Simulation summary

crystal	space group	case	method	remark	result
transition state for N diffusion into Ru(101̄0)	-	N overlayer of 4.3 nm⁻² (3/cell), least-bound adatom between its lowest-energy sites at depth ≤ 2.15 Å and at 2.15–4.3 Å, the rest remaining on the surface	rev-vdW-DF2	-	lower of the two N vibrational frequencies perpendicular to the path (host atoms fixed) 719 cm-1; vibrational wavenumber of N in the frozen host (upper of two modes normal to the path) 807 cm-1
short-circuited metal-insulator-metal stack (metal: Cu(111), insulator: wurtzite Zn₀.₆₇Mg₀.₃₃O(0001))	-	thickness 8 cation planes, cation-ordered alloy (zigzag chains of the less abundant cation), fcc-Cu strained in plane to the ferroelectric, atomically sharp interfaces, monodomain	PBEsol on r²SCAN+rVV10 geometries	the same calculation in HSE06 missed its lab check; a band edge is near the Fermi level in r2SCAN+rVV10, so carriers may spill into the film	electron SBH at the interface on the tail side of the polarization vector -0.08 eV; Schottky barrier for electrons ΦBn (P toward the contact) 0.20 eV; p-type Schottky barrier with polarisation pointing away from the interface 1.70 eV; φBp at the interface where P points from the film into the electrode 1.41 eV
fluorinated ZnO(101̄0) in the wurtzite structure, 11.9×10¹⁴ F/cm²	-	ligand transfer F* + BCl3 → Cl* + BFCl2, which hands Cl to a top Zn atom (originally bonded to 4 F and 1 O; already with 1 Cl in place of as many F), lateral cell area of 1.34 nm²	HSE06-D3(BJ)//r²SCAN+rVV10	not checked against measurements; the surface is metastable, as it has a lower form	reactant adsorption energy before reaction (negative means binding) -0.57 eV; ΔE_rxn (separated reactants → separated products) -1.09 eV; ΔE_rxn (separated reactants → adsorbed products, before desorption) -1.47 eV; energy to desorb the gaseous product 0.38 eV
hydroxylated monoclinic HfO₂(001), with 7.6 bridging OH per nm²	-	etch step *Hf + *OH + HF(g) + NH3(g) → *Hf-F + H2O(g) + NH3(g) (HF turning OH into H2O, with NH3 as the proton's relay), lateral cell area of 1.06 nm²	ωB97M-V//r²SCAN+rVV10	not checked against measurements; a barrierless path may exist; a higher saddle may lie on the way; the product is barely a minimum; the saddle covers only a later part of the step; the saddle covers only part of the step	reverse activation barrier relative to the adsorbed products 0.04 eV
SiMe3(NMe2) adsorbed on bare Nb(110)	-	coverage 0.81 per nm², intact	r²SCAN+rVV10	-	adsorbate net charge from Bader analysis -0.20 e; change in work function on adsorption (ΔΦ) -1.35 eV
reaction AlCpI2* → AlCpI* + I* on Al/Cu-terminated η2-CuAl(001) (axes b < c < a)	-	-	harmonic transition-state theory on r²SCAN+rVV10//rev-vdW-DF2	the same calculation in rev-vdW-DF2 missed its lab check on barriers; an adsorbate's ring lies on the surface, and has nearly left its metal; the barrier may be too low, as DFT didn't follow the whole path	base-10 logarithm of the forward reaction rate constant in s⁻¹ at 200 °C 10.3; base-10 logarithm of the forward reaction rate constant in s⁻¹ at 300 °C 11.1; base-10 logarithm of the forward reaction rate constant in s⁻¹ at 400 °C 11.6
zinc-blende gallium monoarsenide	F4̄3m, No. 216	gold dopant on a gallium site, charge 0, spin 1, about C3v symmetry, nucleus: As with 3 Ga at 2.43 to 2.46 Å and 1 Au at 2.53 Å, 2.53 Å from the atom with the most spin, mean of 3 alike	r²SCAN on HSE06 geometries	the ground state is unsure; sensitive to the k-mesh; the isotropic part lacks core polarization; in a test radical the isotropic part was over 25% off the all-electron value	⁷⁵As isotropic hfcc 62.8 MHz; ⁷⁵As dipolar hyperfine coupling A_dip (A∥ = A_iso + 2A_dip) 38.6 MHz
NiGa	Pm-3m	cleavage on the (100) plane	r2SCAN	this method missed its lab check; r2SCAN probably overstates the clean faces' magnetism; leaves out plastic flow and lattice trapping	lowest mode-I Griffith critical stress intensity KG among all crack-front directions 0.68 MPa m^0.5; ideally brittle (Griffith) mode I toughness, maximised over crack front orientation 0.77 MPa m^0.5
perovskite SrTiO3 with 4 Ba for Sr and 4 Zr for Ti in 8 formula units	-	one quasi-random cell, stress-free, space group P1, pseudocubic axes a ≤ b ≤ c, single domain at 0 K and fixed strain	r²SCAN+rVV10 with PBEsol's Born charges and ε∞	this method missed its lab check; the cell is polar, so this may be a frozen ferroelectric's response; omits the quantum motion that keeps real SrTiO3 non-polar	lowest principal static dielectric constant 55.6; median eigenvalue of the static permittivity tensor εs 58.2; largest principal static dielectric constant 68.7
polar orthorhombic Hf₀.₇₅Zr₀.₂₅O₂ with Ge substituting for 3.12% of the cations	-	at zero stress, one Hf₂₃Zr₈GeO₆₄ SQS realization, spatially uniform switching, roles of polar and spacer layers exchanged	HSE06 on r²SCAN+rVV10 geometries	not checked against measurements; may be too low, as this method's own top may lie elsewhere; another path to the same state is lower	ferroelectric switching barrier 29.8 meV per formula unit
4H-carborundum	P6₃mc, No. 186	magnesium–phosphorus complex (Mg_Si–P_Si), most stable geometry for each charge state	HSE06	not checked against measurements	V_rel (q = +1, EF = VBM) 4.7 Å³; defect relaxation volume in charge state +1 at EF = E_CBM 5.1 Å³; gradient of formation energy against tensile biaxial strain, (001) plane, charge +1, p-type limit (EF at VBM) -181 meV/%; dE_f/dε for uniaxial stress ∥ [100] (ε > 0 in tension, q = +1, EF = E_VBM, min. over orientations) -102 meV/%; maximum strain derivative of the defect formation energy over orientations, uniaxial tension along [100], charge state +1, Fermi level at the VBM -41 meV/%
gas-phase dissociation Pt(CO)3(NMe3) → Pt(CO)3 + NMe3	-	-	ωB97M-V//ωB97X-D3(BJ)	not checked against measurements	0 K bond dissociation energy 0.39 eV